Computed values

Task: estimate the r²SCAN+rVV10 result for the reaction B-O + HCl → B-Cl + H-O of one molecule with one B-O bond in BSG (Si₃₀B₈O₇₂, B:Si = 4:15) (at one 1.37 Å bond picked for a low transition state, with the attacked B bonded to 3 O, and the leaving O to 1 B and 1 Si at an angle of 130° to the bond) (remark: the glass is a bond-switching model).
Answer: zero-point correction to the energy of the molecule beside the bond before it reacts (relative to the free gas and the empty glass) 0.04 eV

Task: estimate the r²SCAN+rVV10 result for the reaction In-O + NH3 → In-NH2 + H-O of one molecule with one In-O bond in InGaZnO₄ in the amorphous state (at one 2.27 Å bond picked for a low product, with the attacked In bonded to 5 O, and the leaving O to 1 Ga, 2 Zn and 1 In at angles of 90°, 95° and 118° to the bond) (remark: a learned potential made the glass; other bonds change too; includes a lasting rearrangement of the glass).
Answer: zero-point correction to the energy of the molecule beside the bond before it reacts (relative to the free gas and the empty glass) 0.13 eV

Q: What does r²SCAN+rVV10 give for the reaction Na-O + NH3 → Na-NH2 + H-O of one molecule with one Na-O bond in amorphous Na2Si2O5 (at one 2.28 Å bond picked as typical, with the attacked Na bonded to 5 O, and the leaving O to 1 Si and 3 Na at angles of 86°, 99° and 134° to the bond) (remark: a learned potential made the glass; other bonds change too; includes a lasting rearrangement of the glass)?
A: The zero-point correction to the energy of the molecule beside the bond before it reacts (relative to the free gas and the empty glass) is 0.12 eV, the zero-point correction to the transition-state energy (relative to the free gas and the empty glass) is 0.03 eV and the zero-point correction to the reaction energy (from the free gas and the empty glass) is 0.01 eV.